DFT results

compound; case; method; remark; energy relative to the rutile phase [meV per formula unit]
Ti-site co-substituted α-PbO₂-type TiO₂ (4 Sc + 4 Sb, 8-f.u. cell); lowest-energy configuration found, zero stress; DFT (LDA); "the same calculation in r2SCAN+rVV10 missed its lab check; these methods wrongly put other TiO2 phases below rutile; the α-PbO2-type cell's phonons weren't tested"; -15.4
brookite TiO2 with 3 Zr for Ti in 8 formula units; one quasi-random cell, stress-free; r²SCAN+rVV10; "this method missed its lab check; the brookite cell is partly reconstructed; these methods wrongly put other TiO2 phases below rutile; the brookite cell's phonons weren't tested"; -37.9
Ca-substituted anatase TiO₂ with 1 Ca on the Ti sublattice and 1 vacancy on the O sublattice per 12 f.u.; lowest-energy configuration found, zero stress; r²SCAN+rVV10; "this method missed its lab check; the rutile cell is partly reconstructed; the rutile cell can't hold a distortion that may lower it; these methods wrongly put other TiO2 phases below rutile"; -51.8
anatase TiO2 with 2 Ga for Ti and 1 W for Ti in 8 formula units; lowest arrangement found, stress-free; DFT-PBEsol; "the same calculation in r2SCAN+rVV10 missed its lab check; these methods wrongly put other TiO2 phases below rutile"; -18.2
brookite TiO₂:In (2 In_Ti + 1 V_O per 8 f.u.); lowest-energy configuration found, zero stress; HSE06 on r²SCAN+rVV10 geometries; "the same calculation in r2SCAN+rVV10 missed its lab check; these methods wrongly put other TiO2 phases below rutile; the brookite cell's phonons weren't tested"; -46.5
anatase TiO₂:Ba,Ta (1 Ba and 2 Ta at Ti sites, 16-formula-unit cell); lowest-energy configuration found, zero stress; DFT (LDA); "the same calculation in r2SCAN+rVV10 missed its lab check; the rutile cell is partly reconstructed; the rutile cell can't hold a distortion that may lower it; these methods wrongly put other TiO2 phases below rutile"; -73.5
baddeleyite-type TiO2 with 5 Hf for Ti in 8 formula units; one quasi-random structure, cell and atomic positions fully optimized; DFT (LDA); "not checked against measurements; these methods wrongly put other TiO2 phases below rutile; the baddeleyite-type cell's phonons weren't tested"; -145.5
anatase TiO₂:Sc,Ta (1 Sc and 1 Ta at Ti sites, 16-formula-unit cell); lowest-energy configuration found, zero stress; DFT-PBEsol; "the same calculation in r2SCAN+rVV10 missed its lab check; these methods wrongly put other TiO2 phases below rutile"; -56.0
brookite TiO₂:Ca (1 Ca_Ti + 1 V_O per 8 f.u.); lowest-energy configuration found, zero stress; DFT (LDA); "the same calculation in r2SCAN+rVV10 missed its lab check; the brookite cell is partly reconstructed; these methods wrongly put other TiO2 phases below rutile; the brookite cell's phonons weren't tested"; -35.2
La-doped α-PbO₂-type TiO₂ (2 La_Ti + 1 V_O per 16 f.u.); lowest-energy configuration found, zero stress; r²SCAN+rVV10; "this method missed its lab check; the rutile cell is partly reconstructed; the rutile cell can't hold a distortion that may lower it; the α-PbO2-type cell is partly reconstructed; these methods wrongly put other TiO2 phases below rutile; the α-PbO2-type cell's phonons weren't tested"; -138.5
anatase TiO2 with 2 Al for Ti and 1 O vacancy in 24 formula units; lowest arrangement found, stress-free; HSE06 on r²SCAN+rVV10 geometries; "the same calculation in r2SCAN+rVV10 missed its lab check; these methods wrongly put other TiO2 phases below rutile"; -94.6
TiO₂:Ce (α-PbO₂ structure, 3 Ce_Ti in the 8-f.u. cell); one quasi-random structure, cell and atomic positions fully optimized; DFT (LDA); "the same calculation in r2SCAN+rVV10 missed its lab check; the α-PbO2-type cell is partly reconstructed; these methods wrongly put other TiO2 phases below rutile; the α-PbO2-type cell's phonons weren't tested"; -70.2
anatase TiO₂ co-doped with 1 Ca on Ti and 2 F on O sites per 8 formula units; lowest-energy configuration found, zero stress; r²SCAN+rVV10; "this method missed its lab check; these methods wrongly put other TiO2 phases below rutile"; -29.2
brookite TiO2 with 1 Al for Ti and 1 Cl for O in 16 formula units; lowest-energy configuration found, zero stress; DFT-PBEsol; "the same calculation in r2SCAN+rVV10 missed its lab check; the rutile cell can't hold a distortion that may lower it; these methods wrongly put other TiO2 phases below rutile; the brookite cell's phonons weren't tested"; -27.2
baddeleyite-type TiO2 with 4 Zr for Ti in 8 formula units; one quasi-random structure, cell and atomic positions fully optimized; DFT-PBEsol; "not checked against measurements; functionals give different forms of the baddeleyite-type cell; these methods wrongly put other TiO2 phases below rutile; the baddeleyite-type cell's phonons weren't tested"; -114.0
anatase TiO2 with 1 La for Ti and 1 F for O in 8 formula units; lowest arrangement found, stress-free; DFT (LDA); "the same calculation in r2SCAN+rVV10 missed its lab check; the rutile cell is partly reconstructed; these methods wrongly put other TiO2 phases below rutile"; -77.5
brookite TiO₂:Zn (1 Zn_Ti + 1 V_O per 16 f.u.); lowest-energy configuration found, zero stress; r²SCAN+rVV10; "this method missed its lab check; these methods wrongly put other TiO2 phases below rutile; the brookite cell's phonons weren't tested"; -6.4
Ti-site co-substituted α-PbO₂-type TiO₂ (1 Be + 2 Ta, 16-f.u. cell); lowest-energy configuration found, zero stress; HSE06 on r²SCAN+rVV10 geometries; "the same calculation in r2SCAN+rVV10 missed its lab check; the rutile cell is partly reconstructed; the rutile cell can't hold a distortion that may lower it; the α-PbO2-type cell is partly reconstructed; these methods wrongly put other TiO2 phases below rutile; the α-PbO2-type cell's phonons weren't tested"; 12.8
anatase TiO₂ co-doped with 1 Er on Ti and 1 F on O sites per 8 formula units; lowest-energy configuration found, zero stress; r²SCAN+rVV10; "this method missed its lab check; these methods wrongly put other TiO2 phases below rutile"; -18.1
anatase TiO₂ supercell of 8 formula units with 2 Ti replaced by Al and 2 H added interstitially; lowest-energy configuration found, zero stress; r²SCAN+rVV10; "this method missed its lab check; these methods wrongly put other TiO2 phases below rutile"; 36.1
anatase TiO2 with 1 Er for Ti and 1 Ta for Ti in 8 formula units; lowest arrangement found, stress-free; DFT (LDA); "the same calculation in r2SCAN+rVV10 missed its lab check; these methods wrongly put other TiO2 phases below rutile"; -33.3
anatase TiO₂ supercell of 8 formula units with 1 Ti replaced by Sr and 2 H added interstitially; lowest-energy configuration found, zero stress; r²SCAN+rVV10; "this method missed its lab check; the rutile cell is partly reconstructed; these methods wrongly put other TiO2 phases below rutile"; -64.0
anatase TiO₂:Ga,Ta (1 Ga and 1 Ta at Ti sites, 16-formula-unit cell); lowest-energy configuration found, zero stress; DFT-PBEsol; "the same calculation in r2SCAN+rVV10 missed its lab check; these methods wrongly put other TiO2 phases below rutile"; -45.6
In-doped, O-deficient anatase TiO₂ (4 In_Ti + 2 V_O in 8 f.u.); lowest-energy configuration found, zero stress; HSE06 on r²SCAN+rVV10 geometries; "the same calculation in r2SCAN+rVV10 missed its lab check; the rutile cell is probably only metastable; the anatase cell is partly reconstructed; these methods wrongly put other TiO2 phases below rutile"; -328.5
anatase TiO2 with 1 Sc for Ti and 1 Ta for Ti in 8 formula units; lowest arrangement found, stress-free; DFT (LDA); "the same calculation in r2SCAN+rVV10 missed its lab check; these methods wrongly put other TiO2 phases below rutile"; -34.8
brookite TiO2 with 3 Ge for Ti in 8 formula units; one quasi-random cell, stress-free; HSE06 on r²SCAN+rVV10 geometries; "the same calculation in r2SCAN+rVV10 missed its lab check; these methods wrongly put other TiO2 phases below rutile; the brookite cell's phonons weren't tested"; 11.3
brookite TiO2 with 2 Dy for Ti and 1 O vacancy in 16 formula units; lowest arrangement found, stress-free; HSE06 on r²SCAN+rVV10 geometries; "the same calculation in r2SCAN+rVV10 missed its lab check; the rutile cell is partly reconstructed; the rutile cell can't hold a distortion that may lower it; the brookite cell is partly reconstructed; these methods wrongly put other TiO2 phases below rutile; the brookite cell's phonons weren't tested"; -67.8
anatase TiO₂ supercell of 8 formula units with 1 Ti replaced by B and 1 H added interstitially; lowest-energy configuration found, zero stress; r²SCAN+rVV10; "this method missed its lab check; these methods wrongly put other TiO2 phases below rutile"; 38.0
anatase TiO₂ co-doped with 2 V on Ti and 2 N on O sites per 8 formula units; lowest-energy configuration found, zero stress; DFT (LDA); "the same calculation in r2SCAN+rVV10 missed its lab check; these methods wrongly put other TiO2 phases below rutile"; -50.0
brookite TiO₂:Lu (2 Lu_Ti + 1 V_O per 16 f.u.); lowest-energy configuration found, zero stress; DFT (LDA); "the same calculation in r2SCAN+rVV10 missed its lab check; the rutile cell can't hold a distortion that may lower it; these methods wrongly put other TiO2 phases below rutile; the brookite cell's phonons weren't tested"; -30.0
lanthanum- and fluorine-doped TiO₂ of the α-PbO₂ type (1 La in place of titanium and 1 F in place of oxygen in 16 formula units); lowest-energy configuration found, zero stress; DFT (LDA); "the same calculation in r2SCAN+rVV10 missed its lab check; the rutile cell is partly reconstructed; the rutile cell can't hold a distortion that may lower it; the α-PbO2-type cell is partly reconstructed; these methods wrongly put other TiO2 phases below rutile; the α-PbO2-type cell's phonons weren't tested"; -53.7
α-PbO2-type TiO2 with 1 Mg for Ti and 1 O vacancy in 8 formula units; lowest arrangement found, stress-free; HSE06 on r²SCAN+rVV10 geometries; "the same calculation in r2SCAN+rVV10 missed its lab check; these methods wrongly put other TiO2 phases below rutile; the α-PbO2-type cell's phonons weren't tested"; 20.7